ScFe6Ge6 (space group #191), (10-11) face, 7.5 Å film | DFT-r2SCAN (remark: not the ground state) | average nearest-neighbor distance ⟨dNN⟩ 2.498 Å | z_max − z_min of the slab's atomic positions 6.484 Å | closest atom–atom distance 2.439 Å